DFT results

We ran PBEsol on the band of the antisymmetric N-H stretch of weakly hydrogen-bonded NH2 bonded to Si (one mode per cell) at the reacting site before the step N-HfCl(NH2)2* + NH3 → N-Hf(NH2)3* + HCl (earlier: HfCl4 binds at N-H and loses Cl as HCl, then NH3 replaces the grafted group's Cl with NH2, releasing HCl (twice)) on (0001) face of beta-Si3N4 carrying 6.0 NH2 sites and 6.0 NH sites per nm² (cell area 1.5 nm²) and found that its average length of the bonds undergoing the stretching vibration is 1.023 Å.

When an O atom (bonded to 2 In and 2 Ga; 2.89 Å from the defect) at interstitial H (charge +1; as a hydroxyl; nearest metals Ga at 2.4 Å, Ga at 2.5 Å, Ga at 2.9 Å, Ga at 2.9 Å and In at 3.4 Å) in amorphous 2:3:1 indium-gallium-zinc oxide is calculated with HSE06 on r2SCAN geometries (remark: such values missed their lab check; a learned potential made the glass; the sign means little, as η is near 1), the ¹⁷O C_Q is 3.12 MHz.

We ran HSE06 on nitrogen substituting for oxygen paired with the sodium interstitial in low quartz (silicon(IV) oxide) (ground-state structure at each charge state q) (remark: the supercell may bias an open shell's anisotropy; not checked against measurements) and found that its sensitivity of the defect formation energy to biaxial tensile strain in the (001) plane, charge state +1, electron chemical potential at the VBM is -83 meV/%, its strain derivative of the defect formation energy for uniaxial stress along [100] (tensile strain positive), charge state +1, EF at the VBM, minimum over defect orientations is -69 meV/% and its upper limit over orientations of the formation energy vs. tensile strain slope, uniaxial stress along [100], charge +1, Fermi energy at the valence band edge is -8 meV/%.

When Fe on Ni's site in Ni2Al3 (P-3m1) (rich limits set by the pure elements or spontaneous vacancies, ignoring other compounds) is calculated with PBEsol on r2SCAN geometries (remark: not checked against measurements), the defect formation energy of dissolved Fe, Ni-rich chemical potentials, bulk Fe reference is 1.10 eV and the defect formation energy of dissolved Fe, Al-rich chemical potentials, bulk Fe reference is -0.45 eV.

When an extra In atom in amorphous WO3 (charge +3, Fermi level at mid-gap, mean over cells' lowest sites) is calculated with r2SCAN (remark: not checked against measurements; a learned potential made the glass; the glass settled further in some cells), the solution energy relative to bulk In is -5.20 eV and the E_sol vs. isolated In atom is -7.60 eV.

When a Ga atom (bonded to 4 O and 1 H; to 5 O without the defect; 1.89 Å from the defect) at an O vacancy with one H 3.2 Å away (charge -1; as H on metal; the missing O was bonded to 3 Ga; the metals nearest to the vacant site are Ga at 1.6 Å, In at 1.8 Å, Ga at 2.1 Å, Ga at 3.1 Å and Ga at 3.4 Å) in amorphous InGaO_x (In/Ga = 1/5) is calculated with LAK on r2SCAN geometries (remark: such values missed their lab check; a learned potential made the glass; metals trap two of the electrons, and in HSE06 such forms are almost never as stable as charge +1), the C_Q(⁷¹Ga) is -27.5 MHz.

When an indium substitutional paired with a nitrogen substitutional in diamond-cubic germanium (Fd-3m, No. 227) (M_tot = 0 μ_B at q = 0, M_tot = 1 μ_B at q = -1) is calculated with HSE06 (remark: depends on the cell's size; from an extrapolated curve; such barriers missed their lab check, and real ones can be far lower), the classical electron capture barrier at charge 0 from the configuration coordinate diagram is 0.09 eV and the height of the crossing point above the initial-state minimum in the configuration coordinate diagram, hole capture at q = -1 is 2.10 eV.

When a 5-atom Pt cluster on the bare TiC(100) surface (lowest-energy geometry found, no chemical reaction with the support) is calculated with r2SCAN+rVV10 (remark: this method missed its lab check; a larger cell may hold a lower, longer shape), the binding energy per atom relative to isolated adatoms (positive = bound) is 0.65 eV, the energy to remove one atom from the cluster as an isolated adatom is 1.18 eV, the E/atom above the bulk metal is 0.61 eV, the Eb/n relative to isolated gas-phase atoms (positive = bound) is 5.50 eV and the fragmentation energy, N → 3 + 2 atoms, both fragments adsorbed is 1.31 eV.

When 2H-MoTe2 (P63/mmc) substitutionally doped with nitrogen to 5.4×10²⁰ cm⁻³ (2.08% of the tellurium sites) (layered bulk, neutral dopants in a periodic supercell, undoped r2SCAN+rVV10 lattice parameters, without SOC) is calculated with TASK on r2SCAN+rVV10 geometries (remark: not checked against measurements; its carriers are neither clearly free nor bound), the doping-induced shift ΔE of the lowest sublevel of the split CB edge for minority-spin electrons is -0.029 eV, the spectral weight of the lowest component of the split conduction band minimum in the minority-spin channel is 16 %, the change in energy with doping of the next-to-lowest level split from the bottom of the conduction band, for minority spin is 0.087 eV and the CBM spectral weight in the second lowest of its split levels (minority spin) is 64 %.

When a surface Hf atom (bonded to 6 O, and to N of the adsorbate; 1.3 Å below the adsorbate-free surface's top heavy atom; one of 3 alike) beside the adsorbed product of the step ZrCp(NMe2)3 → Zr(C5H5)(NMe2)2* + NMe2* on clean monoclinic HfO2(-111) surface (θ = 0.76 nm⁻²) is calculated with HSE06 ΔSCF on r2SCAN+rVV10 geometries (remark: its lab check passed, but had no case like this; the product may have lower forms; less sure for a transition metal in a compound), the binding energy offset of the hafnium 4f7/2 photoemission peak from the substrate's own peak is 0.00 eV.

We ran optB86b-vdW on r2SCAN geometries on beryllium substituting for silicon in hexagonal dipalladium silicide (P-62m, No. 189) (lowest-energy inequivalent site) (remark: not checked against measurements) and found that its Be impurity formation energy, referenced to bulk Be and bulk Si is 0.72 eV.

When one impact of a neutral 25 eV Ar atom on Cl-passivated Si(100) (2×1), one Cl per dimer atom, after 6.8 per nm² of Cl-to-F exchange (normal incidence, b = 1.31 Å and 0.63 Å to Si atoms at 2.5 Å and 3.8 Å below the top respectively, Ts = 0 K) is calculated with r2SCAN molecular dynamics (remark: one trajectory, not a mean), the kinetic energy of the retained atoms at the end of the 565 fs run is 4.23 eV, the change in potential energy ΔU at the end of the trajectory, t = 565 fs is 11.60 eV and the energy lost to the surrounding solid (modeled as damping) by the end of the simulation at 565 fs is 9.23 eV.